{"formula": "NaC4N3", "sg": "P6_322, #182", "xc": "r²SCAN, of the electrons alone, at long wavelengths", "refractive index": 1.588, "birefringence": 0.280}
{"formula": "ThAg2As2", "sg": "P-3m1, #164", "xc": "HSE06, of the electrons alone, at long wavelengths", "refractive index": 3.815, "birefringence": 0.186}
{"formula": "NaAuSe", "sg": "Pmma, #51", "xc": "r²SCAN, of the electrons alone", "refractive index": 2.384}
{"formula": "Cd(HCO2)(OH)", "sg": "Pmn2_1, #31", "xc": "r²SCAN, of the electrons alone, at long wavelengths", "refractive index": 1.712, "birefringence": 0.145}